{"compound": "Bi2O4SeY", "space_group": "P4/mmm", "method": "DFT-r2SCAN", "electric field gradient Vzz at Y [×10²¹ V/m²]": -2.50, "η of the EFG at Y": 0.00, "electric field gradient Vzz at Bi [×10²¹ V/m²]": -22.3, "η of the EFG at Bi": 0.00, "size of the Bi NMR quadrupolar coupling CQ [MHz]": 227, "Bi NQR frequency ν_NQR (highest line) [MHz]": 37.9}
{"compound": "AgLa2NiZn", "space_group": "P2_1/m", "method": "DFT-r2SCAN", "electric field gradient Vzz at Zn [×10²¹ V/m²]": -2.86, "η of the EFG at Zn": 0.60, "size of the Zn NMR quadrupolar coupling CQ [MHz]": 8.43, "Zn NQR frequency ν_NQR (highest line) [MHz]": 2.39}
{"compound": "Ga2Mg3RhY3", "space_group": "P-62m", "method": "DFT-r2SCAN", "electric field gradient Vzz at Y [×10²¹ V/m²]": -4.33, "η of the EFG at Y": 0.77, "electric field gradient Vzz at Mg [×10²¹ V/m²]": -0.32, "η of the EFG at Mg": 0.61, "size of the Mg NMR quadrupolar coupling CQ [MHz]": 1.56, "Mg NQR frequency ν_NQR (highest line) [MHz]": 0.441}
{"compound": "F6KNa2Zn", "space_group": "P2_1/c", "method": "DFT-r2SCAN", "electric field gradient Vzz at K [×10²¹ V/m²]": -2.93, "η of the EFG at K": 0.62, "size of the K NMR quadrupolar coupling CQ [MHz]": 4.28, "K NQR frequency ν_NQR (highest line) [MHz]": 2.27, "electric field gradient Vzz at Na [×10²¹ V/m²]": 0.87, "η of the EFG at Na": 0.99}